Simulation summary

## Li2MgCdAs2 (space group P-4m2)
r2SCAN results
crystallographic density Dx: 4.154 g/cm³
mean nearest-neighbour (NN) spacing: 2.681 Å
unit cell dimension a: 4.399 Å
cell length c: 6.205 Å
average distance from the As site to its 8 nearest neighbors: 2.692 Å